Computed values

BEEF-vdW predicts that the (110) surface of francium iridium fluoride Fr<sub>3</sub>IrF<sub>6</sub> (space group Fm-3m) (13.6 Å film) (remark: doubtful: the cells may differ in a second way, such as a distortion that only some of them made, so their differences needn't come from the stated change) has an EA of 2.34 eV.

LDA predicts that CaGeIr<sub>2</sub>Si (space group P4/nmm) (remark: doubtful: it includes the strain energy of another functional's geometry) has a formation enthalpy of -0.82 eV/atom.

PBEsol predicts that the (100) surface of iron silicide Fe<sub>7</sub>Si (space group I4/mmm) (3.9 Å film) has an average nearest-neighbor distance of 2.366 angstrom, a slab thickness between the outermost nuclei of 2.315 angstrom and a minimum nearest-neighbour distance of 2.349 angstrom.

HSE06 gives the (0001) surface of cesium tantalum bromide Cs<sub>2</sub>TaBr<sub>6</sub> (space group P-3m1) (6.3 Å film) (remark: doubtful: it includes the strain energy of another functional's geometry) an E<sub>surf</sub> of 0.02 J/m^2.

HSE06 predicts that the (10-10) surface of CO<sub>2</sub>Zr<sub>6</sub> (space group P-31m) (4.9 Å film) (remark: doubtful: it includes the strain energy of another functional's geometry) has an E<sub>surf</sub> of 1.64 J/m^2.

PBEsol gives the (11-20) surface of HfZrN2 (space group P63/mmc) (6.3 Å film) a workfunction of 3.37 eV.

PET-MAD-S 1.6 (machine-learned potential) gives RuPtZnAl (space group F-43m) a formation enthalpy of -0.68 eV/atom.

PBEsol gives a neutral C vacancy defect (site 1 of 4) in C<sub>4</sub>Ge<sub>3</sub>Si<sub>6</sub>Sn (space group Cm) (42-atom cell) (remark: doubtful: a label or description may not fit the structure that was computed) a N(E) within ~0.4 eV of E<sub>F</sub> of 0.199 states/eV per atom.

EAM (force field) predicts that intermetallic Fe<sub>5</sub>Co<sub>4</sub>Ni (space group P4/m) (remark: without LO-TO splitting) has an ω<sub>max</sub>(Γ) of 296 cm^-1.

PBEsol predicts that Rb2MoCl4Br2 (space group I4/mmm) has a magnetic moment per atom of 0.22 μB/atom.

r2SCAN gives a neutral La self-interstitial in intermetallic La<sub>2</sub>Rh<sub>2</sub>Au (space group P4/mbm) (30-atom cell) a N(E) within ~0.4 eV of E<sub>F</sub> of 0.571 states/eV per atom.

PET-OMAD-S (machine-learned potential) gives the lanthanum iridium germanide LaIrGe<sub>2</sub> (space group Cmcm) a formation enthalpy of -0.83 eV/atom.